First-principles data

Formula	Space group	System	Theory	Result
GaP	-	H interstitial defect next to a vacant P site, charge +2, atom: P with 4 Ga at 2.30 to 2.41 Å, 3.9 Å from the defect	DFT (r2SCAN)	Bader charge of P (ground state) -0.78 e; change in the Bader charge of P (from the perfect crystal) 0.02 e
hexagonal TaN	P6̄2m	P interstitial defect, most stable site, P takes a site of N and pushes that atom out, P next to 5 N and 5 Ta, host N displaced off the lattice sites	DFT (r2SCAN)	Bader charge of P -1.07 e; Bader volume of P 14.4 Å³
pristine p(2×2)-reconstructed Ge(100) with buckled dimers	-	P atom (bonded to 3 H, and to Ge of the surface) of intact adsorbed PH3, coverage 0.78 per nm²	r²SCAN on r²SCAN+rVV10 geometries	Bader charge of P (ground state) 1.48 e; Bader charge of P (with the core hole, counting its charge) 0.20 e; adsorbate's gain of Bader electrons with the core hole (which overstates the charge transfer) 0.54